- Nb(111) slab (space group Fd-3m, no. 227), film thickness 11.0 Å: HSE06 calculated energy band gap 0.00 eV; vs lab value: bulk Nb (Im-3m): band gap = 0 eV (a metal, no gap)